low-cristobalite SiO2(101) with 4.9 single silanol groups per square nanometre, reaction O-MoCl4* + H2O → O-MoCl3(OH)* + HCl (co-reactant's ligand exchange; following O-H* + MoCl5 → O-MoCl4* + HCl; the grafted Mo is bonded to one O of the surface), 1.63 nm² cell
functional: transition-state theory on HSE06-D3(BJ)//r²SCAN+rVV10
remark: r2SCAN+rVV10 missed its lab check on barriers; a lower path may exist; the products lie above the transition state
log10 of the rate constant of crossing the barrier in s⁻¹ (from the adsorbed state, 400 °C): 5.8

clean Ru(0001) surface, bis(ethylcyclopentadienyl)ruthenium adsorbed on a full inhibitor layer of acetic acid (bound by AcOH → C2H3O2* + ½ H2; 7.6 per nm²), less one molecule per cell,, 1.57 nm² cell
functional: r²SCAN+rVV10
shortest distance from the molecule's C to an inhibitor's H: 2.59 Å
height of the precursor's Ru above the undisturbed layer's top heavy atom: 3.4 Å
net Bader charge of the adsorbed molecule: 0.01 e

amorphous In-Ga-Zn oxide (In:Ga:Zn = 10:1:1), In atom (bonded to 6 O at 2.10 to 2.59 Å), defect-free, quenched sample 2
functional: HSE06 on r²SCAN geometries
remark: such values missed their lab check, which had only other elements; a learned potential made the glass
quadrupole coupling C_Q of ¹¹⁵In: -257 MHz

aqueous cleavage of the Si-H bond of SiH(SiH3)2-H (a cluster model of silicon) by two HF, 3 further explicit waters, etchant at 1 mol/L, its parts already together, associative path
functional: LC-ωPBE-D3(BJ)/SMD//B3LYP-D4
remark: this method missed its lab check
Gibbs energy of the reactant complex relative to the separated reactants (25 °C): 30.7 kJ/mol
Gibbs energy of the first transition state relative to the separated reactants (Si-F forms and 4 H transfers, 25 °C): 94.6 kJ/mol
Gibbs energy of the intermediate relative to the separated reactants (adduct, 25 °C): 94.7 kJ/mol
Gibbs energy of the product complex relative to the separated reactants (25 °C): -19.0 kJ/mol

gaseous MoO2Cl(NEtMe)⁻, doublet, anion of: chloro(ethylmethylamido)dioxomolybdenum
functional: ωB97X-D3(BJ)
Hirshfeld spin population on the Cl atom: 0.07
Hirshfeld spin population on the ethylmethylamido ligand: 0.07

hexagonal gallium mononitride, Pt_i, net spin 0 μB at charge +4 and 1 μB at charge +3
functional: DFT (r2SCAN)
remark: one charge is never the lowest (negative U); one charge would lose its carrier to a band; such values missed their lab check
emission width at 0 K (electron capture at charge +4): 0.40 eV

cuprite (red copper oxide), Sn_Cu, with the pure elements as reservoirs
functional: hybrid DFT (HSE06)
remark: not checked against measurements
formation energy with Fermi level in mid gap: 1.33 eV
most stable charge with Fermi level in mid gap: 1 e
formation energy with Fermi level at valence band top (charge +1): 0.32 eV
formation energy with Fermi level at valence band top (charge 0): 1.60 eV
formation energy with Fermi level at valence band top (charge -1): 3.53 eV

Nb(110) with 0.8×10¹⁴ F/cm² on its terrace, etch step *NbOF2 + *F → NbOF3(g) (the Nb is an adatom, and takes F from the terrace), 1.23 nm² cell
functional: rev-vdW-DF2//r²SCAN+rVV10
remark: not checked against measurements; its electronic state is in doubt
reaction energy (to the separated products): 3.21 eV
reaction energy (to the adsorbed products, before desorption): 0.47 eV
desorption energy of the gaseous product: 2.74 eV
reaction energy (to the adsorbed product in its lowest form found): 0.19 eV

amorphous InGaZnO4 cooled from the melt at 3 K/ps, Zn atom (bonded to 6 O; to 5 O without the defect; 2.77 Å from the defect) at interstitial H (charge -1; as a hydroxyl; nearest metals Zn at 2.5 Å, Zn at 2.6 Å, Ga at 2.7 Å, Zn at 2.8 Å and Ga at 3.2 Å)
functional: DFT (r2SCAN)
remark: such values missed their lab check; a learned potential made the glass; metals trap two of the electrons, and in HSE06 such forms are almost never as stable as charge +1; includes a lasting rearrangement of the glass
quadrupole coupling C_Q of ⁶⁷Zn: 10.0 MHz
field-gradient asymmetry η: 0.77

surface reaction cyclo[CH2CH2CH2CHCH](ads) → cyclo[CH2CH2CHCHCH](ads) + H(ads) on Cu(111)
functional: non-spin-polarized r²SCAN+rVV10//rev-vdW-DF2
remark: the same calculation in rev-vdW-DF2 missed its lab check; these minima needn't be the lowest
forward barrier from the local minimum just before the transition state: 1.096 eV
reverse barrier from the local minimum just after the transition state: 0.402 eV

polar orthorhombic (Pca21) ZrO2 with Y on 3.12% of the cation sites and Ta on 3.12% of the cation sites, stress-free, one quasi-random Zr30YTaO64 cell, uniform polarization reversal with oxygen crossing the cation planes, through Pbcm
functional: DFT (PBEsol)
remark: not checked against measurements
switching barrier: 135.1 meV per formula unit
energy of the reversed state relative to the start, with the dopants left in place: 0.0 meV per formula unit
spontaneous polarization (half the charge switched along c): 66.5 μC/cm²

amorphous Ga-Zn oxide (Ga:Zn = 5:1), O atom (bonded to 2 Ga and 1 Zn at 1.81 to 2.01 Å), defect-free, quenched sample 2
functional: LAK on r²SCAN geometries
remark: such values missed their lab check; a learned potential made the glass
quadrupole coupling C_Q of ¹⁷O: 4.02 MHz